compound, symmetry, case, method, result
Mg3Zn3S2Te3Se, "Cm, No. 8", -2% [010] uniaxial strain, DFT (PBEsol), energy relative to the unstrained structure 1.925 meV/atom; uniaxial stress σ (positive in tension) -1.201 GPa
CsKCdS2, "P3m1, No. 156", -, DFT (PBEsol), electron band mass 0.21 m0